Computed values

Formula, Case, Method, Remark, ¹⁷O quadrupolar coupling constant C_Q [MHz]
"InGaZnO₄ (amorphous, low density, 4.75 g/cm³)", "O atom (bonded to 2 In, 1 Ga and 1 Zn; 3.39 Å from the defect) at an O vacancy (charge 0; the missing O was bonded to 3 In and 1 Ga; nearest metals In at 1.6 Å, In at 2.2 Å, In at 2.5 Å, Ga at 2.6 Å and Zn at 3.4 Å)", LAK on r2SCAN geometries, such values missed their lab check; a learned potential made the glass, -3.18
amorphous indium gallium zinc oxide with an atomic ratio of In:Ga:Zn = 1:2:1, "O atom (bonded to 1 In and 2 Ga; 3.19 Å from the defect) at interstitial H (charge +1; as a hydroxyl; nearest metals Ga at 2.4 Å, Ga at 2.4 Å, Ga at 2.7 Å, Ga at 2.8 Å and Ga at 3.2 Å)", HSE06 on r2SCAN geometries, such values missed their lab check; a learned potential made the glass; includes a lasting rearrangement of the glass, 5.68